{"formula": "Ga-Zn-O in the amorphous phase (Ga:Zn at. ratio 5:1)", "case": "Ga atom (neighbours O at 1.90, 1.92, 1.94 and 2.05 Å; H at 1.60 Å; nearest metal Ga at 2.80 Å; 1.6 Å from the defect) at two interstitial H from a split H2 (charge 0; as one H on metal and a hydroxyl; the metals nearest to either H are Ga at 1.6 Å, Ga at 2.4 Å, Ga at 2.5 Å, Zn at 2.8 Å and Ga at 3.0 Å)", "xc": "r²SCAN", "remark": "not checked against measurements; a learned potential made the glass; with the core hole its sign may differ", "initial-state Ga 1s binding energy relative to the average for gallium in the defect-free film [eV]": -0.39, "ΔE_B(Ga 1s, initial state) with respect to the same site in the defect-free cell [eV]": -0.66}